Calculated properties

compound, space group, functional, theoretical band gap [eV], experiment
CuAu-ordered InGaP2, P-4m2, HSE06, 1.88, InGaP2 (phase not stated): band gap 1.83 eV (p-type layer in tandem cell)